## gas-phase dissociation CrCp(NH2) → Cr(NH2) + Cp
ωB97M-V//ωB97X-D3(BJ) results
remark: not checked against measurements
D_0: 3.51 eV

## formation of NiOCl₂ and N₂ from NiCl₂ and N₂O by gas-phase O-atom transfer
PBE0-D3(BJ)//ωB97X-D3(BJ) results
remark: the same calculation in ωB97M-V missed its lab check on transition metals' reaction enthalpies
enthalpy change of the reaction at 298 K: 96.0 kJ/mol

## reaction Ru(C2H5)(C5H5)(CO)2 + SiH(CH₃)₃ → RuH(C5H5)(CO)2 + Si(CH₂CH₃)(CH₃)₃ in the gas phase
transition-state theory with Eckart tunneling on ωB97M-V//ωB97X-D3(BJ) results
remark: not checked against measurements; part of the path wasn't followed, so the barrier may be higher
common logarithm of the limiting high-pressure reaction probability per collision at 100 °C: -32.8
common logarithm of the limiting high-pressure reaction probability per collision at 200 °C: -27.3
common logarithm of the limiting high-pressure reaction probability per collision at 300 °C: -23.6
common logarithm of the limiting high-pressure reaction probability per collision at 400 °C: -21.0

## HfCpNCl adsorbed on Hf/N-terminated HfN(100)
RPBE//rev-vdW-DF2 results
remark: the same calculation in rev-vdW-DF2 missed its lab check
E_form (ref. Hf(s), CH₄(g), HCl(g), NH₃(g), H₂(g)): 3.14 eV

## AlH3(N(CH3)3) adsorbed on Al/Rh-terminated RhAl(110) precovered with 5.9 Cl per nm², slab area 1.01 × 10⁻¹⁴ cm² per cell
RPBE//rev-vdW-DF2 results
remark: the same calculation in rev-vdW-DF2 missed its lab check on clean surfaces; the layer rearranges into a higher form than its reference, and a lower one may exist; it may split as it lands
weakening of adsorption relative to the clean surface (positive if weaker): 0.64 eV

## a-SiO₂ surface at a coverage of 4.1 OH/nm², band of the antisymmetric C-H stretch of CH3 bonded to N (the higher in wavenumber of 2 such; one mode per cell) at the reacting site after the step O-H* + (O)2Hf(NEtMe)2* → (O)3Hf(NEtMe)* + HNEtMe (earlier: Hf(NEtMe)4 binds at O-H and loses NEtMe as HNEtMe, then the grafted group loses NEtMe as HNEtMe to another O-H), computational cell 1.5 nm² in area
rev-vdW-DF2 results
remark: not checked against measurements; one small patch, and a learned potential made the glass; the product may have lower forms
surface-normal component of the infrared intensity per cell: 3.9 km/mol

## (0001)-oriented beta-Si₃N₄ with surface concentrations of 6.0 NH₂/nm2 and 6.0 NH/nm2, reaction N-H* + SiMe2(OMe)2 → N-SiMe2(OMe)* + MeOH (first ligand exchange), simulation box cross-sectional area: 1.50 nm2
HSE06-D3(BJ)//r2SCAN+rVV10 with a CCSD(T) cluster correction results
remark: r2SCAN+rVV10 missed its lab check on barriers; a higher saddle may lie on the way
forward barrier from the adsorbed state: 1.32 eV
ΔETS (vs. separated reactants): 0.73 eV
E(TS) − E(adsorbed products): 1.14 eV
largest energy rise from any state to any later state along the reaction coordinate, including product desorption: 1.32 eV

## reaction Mo(CH2CHCH2)Cp(CO)2* → Mo(cyclo[CCHCHCHCH])(CH2CHCH2)(CO)2* + H* on Mo(110) precovered with 4.6 NH per nm², slab area 1.75 × 10⁻¹⁴ cm² per cell
RPBE//rev-vdW-DF2 results
remark: the barrier may be too high, as the path starts above the reactants' lowest state
activation energy from the adsorbed reactant: 1.84 eV
Ea,app (from the gas-phase reactant): 0.09 eV
difference in gas-referenced transition-state energy between the covered and clean surfaces (covered − clean): 1.14 eV

## sublimation 1/4 K4(OSiMe3)4(s) → KC3H9OSi(g), F4̄3c molecular crystal with 2 formula units in the primitive unit cell
r2SCAN-D4//rev-vdW-DF2 results
remark: the same calculation in rev-vdW-DF2 missed its lab check on differences between like compounds
electronic energy change on sublimation (no vibrational terms): 185.1 kJ/mol
ΔH_subl at T = 298 K: 179.5 kJ/mol

## C_i near the Al₂O₃/4H-SiC(0001) interface, 1.1 Å into the amorphous Al2O3 from interface 1, the Si face, (0001), of 4H-SiC against Al2O3, bonded to 1 Al + 2 O at charge +2, bonded to 3 Al + 1 O at charge -2, Fermi level at the VBM of 4H-SiC, against graphite
HISS results
remark: one site in one model; its depth differs with its charge; not checked against measurements
E^f (q = -1): 7.13 eV

## wurtzite gallium nitride, Ca-Zn pair (Ca(Ga)–Zn(Ga)), -1 charge state, S = 1/2, symmetry close to Cs
r2SCAN on HSE06 geometries results
total spin-up minus spin-down population of the Ca atoms: 0.04 electrons
total spin-up minus spin-down population of the Ga atoms: -0.02 electrons
total spin-up minus spin-down population of the N atoms: 0.96 electrons
total spin-up minus spin-down population of the Zn atoms: 0.02 electrons

## isolated Ag adatom on Os(0001)
r2SCAN+rVV10 results
remark: this method missed its lab check on barriers
hopping diffusion barrier E_hop along the lowest-barrier direction: 0.087 eV

## nitrogen incorporated in place of oxygen in an amorphous In-Ga-O network (In-to-Ga ratio of 1 to 5), O site, d(Ga–O) = 1.86, 1.89 Å and d(In–O) = 2.08 Å in the defect-free cell
r²SCAN results
remark: a learned potential made the glass; not checked against measurements, and a related check on crystals missed; a single hole may be bound too weakly; one site in one model
(0/-1) thermodynamic transition level below the conduction band edge: 0.71 eV
(0/-1) thermodynamic transition level above the valence band edge: 1.42 eV

## interstitial Ir in amorphous Sc₂O₃, +2 charge state, Fermi level at the middle of the gap, averaged over supercells using the most stable site in each
r²SCAN results
remark: not checked against measurements; a learned potential made the glass
E_sol (ref. bulk Ir): 3.10 eV
solution energy (atomic Ir reference): -4.00 eV

## thermal ALD of TiSi on Si-terminated TiSi(210) (axes b < c < a) from Ti(N(CH3)2)3Cp, then Si2Cl6, then H2, doses: 10 Pa for 2 s then 100 Pa for 10 s then 100 Pa for 10 s, with 5 s purges
a mean-field microkinetic model on optB88-vdW//rev-vdW-DF2 (worse than guessing on published processes) results
remark: this model missed its lab check; the model has no sink for the precursor's carbon, so any that stays limits growth; some by-products' volatility is assumed; no growth of TiSi, with solid TiN favoured; that may be false, as this functional puts deposition too far uphill
net growth per cycle of silicon at a deposition temperature of 100 °C: 0.00 atoms/nm²
net growth per cycle of titanium at a deposition temperature of 100 °C: 0.00 atoms/nm²
net growth per cycle of silicon at a deposition temperature of 300 °C: 0.0078 atoms/nm²
net growth per cycle of titanium at a deposition temperature of 300 °C: 0.0080 atoms/nm²

## the gas-phase dissociation Mo(acac)3⁻ → Mo(acac)2⁻ (rearranged) + acac, acac: acetylacetonato
ωB97M-V//ωB97X-D3(BJ) results
remark: not checked against measurements; spin-contaminated; a ground state's spin is unsure
dissociation energy D_0: 3.94 eV

## clean InP(001)-2×4 with mixed dimers, neutral B atom on In's site, 2.77 nm² cell
rev-vdW-DF2//r2SCAN+rVV10 results
remark: r2SCAN+rVV10 missed its lab check
ΔE_seg(L6→L1, the top layer), negative for favourable segregation: 0.58 eV
segregation energy from the sixth atomic layer to the second atomic layer (a fourfold site next to two cations) (negative if favourable): 0.23 eV
segregation energy from the sixth atomic layer to the second atomic layer (a threefold site next to one cation) (negative if favourable): 0.05 eV
energy change on moving the atom from the sixth to the fourth layer: -0.28 eV

## vanadium-doped 2H-WS₂ (P63/mmc) at a doping level of 5.7×10²⁰ atoms/cm³ (3.12% W-site substitution), bulk layered host at its undoped r2SCAN+rVV10 lattice constants, regularly spaced neutral dopants, without spin-orbit effects
HSE06 on r2SCAN+rVV10 geometries results
remark: not checked against measurements
ΔE_VBM (doped minus undoped, host cores aligned): 0.127 eV
unfolded weight at the valence band edge Ev: 97 %
V-projected weight of the valence-band edge: 6.3 %
host-core-aligned shift of the conduction band minimum (CBM) with doping: 0.034 eV
Bloch character retained by the conduction band edge: 99 %
vanadium character of the conduction band edge: 2.7 %

## aqueous cleavage of the Si-Si bond of SiH(OSiH3)2-SiH3 (a cluster model of silicon's native oxide) by water (helped by NH3), explicit solvation by 3 further H2O, 1 mol dm⁻³ etchant, associative mechanism as an alternative to the lowest route found
r2SCAN-D4/SMD//B3LYP-D4 results
remark: this method missed its lab check
largest free energy barrier at 25 °C measured from the reactants or any preceding minimum: 49.4 kJ/mol

## wurtzite AlN (P63mc), Ag on Al's site, net spin 1 μB at charge -1 and 0 μB at charge -2
HSE06 + one-dimensional multiphonon theory results
remark: the carrier changes its orbital on the way; from an extrapolated curve; other routes probably dominate; such values missed their lab check badly, and real capture can be far faster
direct NMP hole capture cross section, 300 K, charge state -2: 2.2e-20 cm²
direct NMP hole capture cross section, 150 K, charge state -2: 6.2e-21 cm²
direct NMP hole capture cross section, 450 K, charge state -2: 1.2e-19 cm²
direct multiphonon hole capture coefficient at room temperature for the defect in charge state -2: 2e-13 cm³/s
thermal activation energy of σp near 300 K, hole capture by the defect in charge state -2: 0.09 eV

## cleavage of the Si–Si bond in the Si cluster model Si(OH)₃-SiF₃ by aqueous OH⁻, 3 additional explicit water molecules, 1 M etchant, associative mechanism
ωB97M-V/C-PCM//B3LYP-D4 results
remark: this method missed its lab check; in ωB97M-V/SMD it lies below a neighboring minimum, so is no barrier from that side
G_rel of the 3rd TS (2 H transfers, T = 25 °C, separated reactants as reference): -15.2 kJ/mol

## the aqueous cleavage of the Si-O bond of Si(OH)3-OTi(OH)3 (a cluster model of a silicate of Ti) by acid hydrolysis with H3O⁺, 3 further explicit waters, etchant at 1 mol/L, an alternative to the lowest path found, associative path
LC-ωPBE-D3(BJ)/SMD//B3LYP-D4 results
remark: this method missed its lab check; the metal has fewer neighbors than in many solids, so may react far more easily than its film; the metal may hold too few waters; forms with a further bridge, which can be much lower, were left out
largest free energy barrier at 25 °C measured from the reactants or any preceding minimum: 57.4 kJ/mol

## germanium telluride (GeTe) (R3m), polar rhombohedral structure, in biaxial tension in (0001), equal strains in the plane, free along its normal
r²SCAN results
remark: past the first instability in r2SCAN
εzz at εxx = εyy = 15%: -19.4 %
εzz at εxx = εyy = 16%: -20.5 %

## Ru/o-Hf₀.₅Zr₀.₅O₂/Ru stack in short circuit ((111)-oriented Pca2_1 film, (0001)-oriented metal), 6 cation planes thick, ordered alloy, hcp Ru strained to fit the film, abrupt single-domain model, polarization counted from cubic fluorite, with Sr in place of all the outermost cations and 1 O removed for each outermost cation at its top interface, polarized toward the top interface, at the interface that the polarization points away from
r2SCAN+rVV10 results
remark: not checked against measurements
interfacial O–Ru contact density (O in the film, Ru in the electrode): 11.0 per nm²
length of the shortest contact between oxygen in the film and ruthenium in the electrode: 1.98 Å
average O(film)–Ru(electrode) contact distance: 2.19 Å
interfacial Zr–Ru contact density (Zr in the film, Ru in the electrode): 17.7 per nm²
length of the shortest contact between zirconium in the film and ruthenium in the electrode: 2.97 Å
average Zr(film)–Ru(electrode) contact distance: 3.45 Å

## clean Rh(111) surface, band of the symmetric C-H stretch of CH3 bonded to C (the higher in wavenumber of 2 such; one mode per cell) at the reacting site after the step ZnEt2 → ZnEt* + Et*, computational cell 1.0 nm² in area
GGA-PBEsol results
remark: not checked against measurements; the product may have lower forms
surface-normal component of the infrared intensity per cell: 15 km/mol

## Ru(0001), with a full layer of H in fcc hollows, N atom (bonded to 2 C and Al) of intact adsorbed Al(NMe2)3, coverage 0.99 per nm²
PBEsol ΔSCF on r2SCAN+rVV10 geometries results
remark: not checked against measurements; a bond of the surface opens; the hole is probably overscreened in this small cell
core-level N 1s binding-energy shift (relative to N bonded to 2 C and Al in gaseous Al(NMe2)3, after adding the adsorbate-free surface's work function): -1.08 eV

## clean, distorted cubic TaN(100) surface, I atom (bonded to Ta of the surface; one of 2 alike) of reacted SiI4 (split into I2Si (on Ta) and 2 × I (on Ta)), at a coverage of 0.65/nm²
RPBE ΔSCF on r2SCAN+rVV10 geometries results
remark: its lab check passed, but had no case like this; the thin slab distorts; the surface is metastable, as it has a lower form; the slab is probably too thin, so it may be 0.4 eV off; other products may be lower
I 3d5/2 core-level binding energy relative to EF (calibrated against one experimental peak): 619.35 eV

## interstitial fluorine just below the tungsten (110) surface, F coverage 10.5 atoms/nm² (6 per cell), most weakly bound atom at its most stable site 2.15–4.3 Å below the surface, the rest staying adsorbed
rev-vdW-DF2 results
F vibrational frequency (lowest of three modes, frozen lattice): 374 cm-1
intermediate frequency among the three frozen-host vibrational modes of the fluorine atom: 527 cm-1
frozen-host frequency of the hardest of the three vibrational modes of the fluorine atom: 556 cm-1

## cyclo[C(CH₂CH₂)CHCHCHCH]* + * → cyclo[C(CHCH₂)CHCHCHCH]* + H* on RuAl(110) (Al/Ru-terminated)
harmonic transition-state theory on RPBE//rev-vdW-DF2 results
decadic logarithm of the forward rate coefficient in s⁻¹ at 200 °C: 10.7
decadic logarithm of the forward rate coefficient in s⁻¹ at 300 °C: 11.0
decadic logarithm of the forward rate coefficient in s⁻¹ at 400 °C: 11.3
log10 of the reverse rate constant in s⁻¹ at 300 °C, per site at unit coverages: 5.0

## solid Dy(thd)3(bipy), P1̄ molecular crystal with 2 formula units in the primitive unit cell
r2SCAN-D4//rev-vdW-DF2 results
remark: the same calculation in rev-vdW-DF2 missed its lab check on differences between like compounds; melting and decomposition are ignored; this method overstates metal-organics' vapor pressures, on average over tenfold
log10 VP (Pa, 25 °C): -8.1
log10 VP (Pa, 175 °C): 2.2
log10 VP (Pa, 225 °C): 4.2
log10 VP (Pa, 275 °C): 5.9
temperature for a sublimation pressure of 1 Torr: 446 K

## V_Si near the SiO₂/4H-SiC(11̄00) interface, 1.1 Å into the 4H-SiC from interface 2, at a site bonded to 3 C + 1 O, Fermi level at the VBM of 4H-SiC, against Si
HISS results
remark: one site in one model; includes a wider rearrangement of the stack; its rebonding leaves an atom further out short of a bond; not converged with the cell's size; not checked against measurements
E^f (q = -3): 16.91 eV
E^f (q = -4): 21.23 eV

## grain boundary diffusion of Mn along the Σ5 (310)[001] symmetric tilt grain boundary in fcc Ir
GGA-PBEsol results
remark: the same calculation in r2SCAN missed its lab check
ΔE_sub of Mn relative to the most stable Mn state there: 0.00 eV
relative energy of the Mn interstitial or interstitialcy, referenced to the most stable Mn state there: 0.69 eV